Computed values

1. K2GeSe4 in P21/c: r2SCAN+rVV10 energy above the hull (EAH) 0.0 meV atom⁻¹, E$_{coh}$ 3.27 eV/atom, density ρ 3.73 g/cm³ [measured: K2GeSe4 (monoclinic): density = 3.65 g/cm³ (X-ray density)]
2. Pd$_{4}$Mg$_{3}$Ca$_{2}$ in No. 64: DFT-r2SCAN optical reflectivity R at 450 nm 51 %, optical reflectivity R at 550 nm 61 %, optical reflectivity R at 633 nm 66 %, optical reflectivity R at 650 nm 67 %
3. C$_{14}$H$_{19}$NO$_{2}$ in No. 4: r2SCAN+rVV10 per-atom electron population of the occupied C(2p) states 2.9, barycentre of the filled part of the C 2p band referenced to the valence band edge E$_{v}$ -4.79 eV, per-atom electron population of the occupied H(1s) states 0.7, barycentre of the filled part of the H 1s band referenced to the valence band edge E$_{v}$ -5.47 eV, per-atom electron population of the occupied O(2p) states 4.7, barycentre of the filled part of the O 2p band referenced to the valence band edge E$_{v}$ -3.84 eV
4. CaHf(PO4)2 in Pnma: DFT-r2SCAN E$_{f}$ -3.1 eV/atom
5. Zr3Rh4As4 in Pm: DFT-r2SCAN Zr 4d projected DOS at the Fermi level (states/eV per Zr atom) 0.80, Rh 4d projected DOS at the Fermi level (states/eV per Rh atom) 0.73, As 4s projected DOS at the Fermi level (states/eV per As atom) 0.023, As 4p projected DOS at the Fermi level (states/eV per As atom) 0.31
6. CuSrH$_{3}$ in No. 36: DFT-r2SCAN E(VB) − E(VB−1) 0.30 eV
7. SrBr$_{2}$ (strontium bromide) in No. 62: r2SCAN+rVV10 stiffness coefficient c$_{44}$ 9.2 GPa, stiffness coefficient c$_{55}$ 9.0 GPa, stiffness coefficient c$_{66}$ 13.9 GPa
8. sodium zinc scandium chloride NaZnScCl6 in P-31c, No. 163: DFT-HSE06 calculated direct band gap 5.33 eV, calculated band gap with SOC 5.31 eV
9. ZnMnF4 in C2/c: DFT-HSE06 magnitude of the largest Mn magnetic moment within atomic spheres 4.27 μ_B
10. Al$_{5}$Ag$_{3}$La$_{2}$ in No. 72: DFT-r2SCAN product of resistivity and electron mean free path along the least favourable axis 21.5 ×10⁻¹⁶ Ω m²
11. SnAg$_{3}$Ca$_{4}$ in No. 25: DFT-r2SCAN cell volume per atom 27 A^3/atom
12. InZn$_{2}$La$_{4}$ in No. 166: DFT-r2SCAN product of resistivity and electron mean free path along the least favourable axis 39.6 ×10⁻¹⁶ Ω m²
13. AuSc$_{3}$O in No. 140: DFT-r2SCAN B$_{0}$ 121 GPa
14. Ta$_{4}$Eu$_{5}$O$_{15}$ in No. 164: DFT-r2SCAN magnitude of the Eu spin magnetic moment with spin-orbit coupling 6.67 μ_B, net spin moment with SOC 6.95 μB per formula unit
15. HfZr2Ga9 in P4/mmm: DFT-r2SCAN optical reflectivity R at 450 nm 61 %, optical reflectivity R at 550 nm 55 %, optical reflectivity R at 633 nm 61 %, optical reflectivity R at 650 nm 63 %
16. Al (aluminum) in No. 223: DFT-r2SCAN Bader volume averaged over Al sites 16.3 Å3